{"compound": "(0001)-oriented SiO2 in the α-quartz phase with an uncovered, siloxane-bridged surface", "system": "reaction MeOH → OMe* + H* (dissociative adsorption), simulation cell of area 1.44 nm²", "method": "rev-vdW-DF2//r²SCAN+rVV10", "remark": "not checked against measurements", "adsorption energy before reaction (negative if bound) [eV]": -0.23, "reaction energy (from the separated reactants to the product, at the best site found) [eV]": 1.73}
{"compound": "dicobalt hexacarbonyl tert-butylacetylene adsorbed on chlorinated monoclinic HfO2(-111), with 2.3 terminal Cl and 6.9 bridging Cl per nm²", "system": "molecular adsorption, coverage 0.76 nm⁻²", "method": "r²SCAN+rVV10", "remark": "not checked against measurements", "adsorption energy (negative if bound) [eV]": -0.80}